Computed values

Compound, Case, Theory, Remark, Reaction threshold energy from thermochemistry at 0 K [eV]
dissociative attachment process e + MoSCl3 → S⁻ + MoCl3 in the gas phase, -, r2SCAN-D4//ωB97X-D3(BJ), not checked against measurements, 2.20
gas-phase dipolar dissociation e⁻ + As(SiH3)3 → As(SiH3)2⁻ + SiH3⁺ + e⁻, -, ωB97M-V//ωB97X-D3(BJ), not checked against measurements, 8.71
the gas-phase dissociative ionization e⁻ + ReCl2 → ReCl⁺ + Cl + 2 e⁻, -, B2GP-PLYP-D3(BJ)//ωB97X-D3(BJ), not checked against measurements, 12.35
gas-phase DEA channel SO(OH) + e⁻ → SO + OH⁻, -, ωB97M-V//ωB97X-D3(BJ), not checked against measurements, 1.22
gas-phase dissociative ionization e⁻ + AlMe2(OPh) → AlMe(OPh) + CH3⁺ + 2 e⁻, -, ωB97M-V//ωB97X-D3(BJ), not checked against measurements, 13.40
dipolar dissociation (DD) channel e⁻ + MoCl3I → Cl⁻ + [MoCl2I]⁺ + e⁻ (gas phase), -, ωB97M-V//ωB97X-D3(BJ), not checked against measurements, 8.60
gas-phase dissociative ionization e⁻ + (SiMe2O)3 → C6H17O3Si3⁺ (SMILES [CH2][Si]1(C)O[Si](C)(C)O[Si](C)(C)O1) (rearranged) + H + 2 e⁻, parent molecule: hexamethylcyclotrisiloxane, r2SCAN-D4//ωB97X-D3(BJ), not checked against measurements, 10.39
the gas-phase dissociative electron attachment e⁻ + BH2(NCO) → BH(NCO)⁻ + H, -, ωB97M-V//ωB97X-D3(BJ), not checked against measurements; a ground state's spin is unsure, 3.73
dissociative attachment process e + TiOI2 → O⁻ + TiI2 in the gas phase, -, r2SCAN-D4//ωB97X-D3(BJ), not checked against measurements, 5.30
the gas-phase dissociative electron attachment e⁻ + Al(O)Me → AlO + CH3⁻, -, r2SCAN-D4//ωB97X-D3(BJ), not checked against measurements, 2.99
the gas-phase dissociative electron attachment e⁻ + Ir(SiH3) → Ir⁻ + SiH3, -, r2SCAN-D4//ωB97X-D3(BJ), not checked against measurements, 1.55
gas-phase dissociative electron attachment e⁻ + MoCp2(OMe)2 → MoCp(OMe)2⁻ + Cp, -, ωB97M-V//ωB97X-D3(BJ), not checked against measurements, 1.49
gas-phase dissociative ionization e⁻ + AlMe3(NMe3) → AlMe2(NMe3)⁺ + CH3 + 2 e⁻, -, PBE0-D3(BJ)//ωB97X-D3(BJ), not checked against measurements, 8.23
gas-phase dissociative ionization e⁻ + Hf(MeCp)(NMe2)2 → Hf(MeCp)(NMe2)⁺ (rearranged) + NMe2 + 2 e⁻, -, B2GP-PLYP-D3(BJ)//ωB97X-D3(BJ), not checked against measurements, 9.36
the gas-phase ion-pair formation e⁻ + HfF3(NMe2) → HfF3⁺ + NMe2⁻ + e⁻, -, ωB97M-V//ωB97X-D3(BJ), not checked against measurements, 11.65
dissociative ionization of gaseous W(CO)3(N2) to W(CO)2(N2)⁺ + CO + 2e⁻ by electron impact, -, B2GP-PLYP-D3(BJ)//ωB97X-D3(BJ), not checked against measurements, 10.44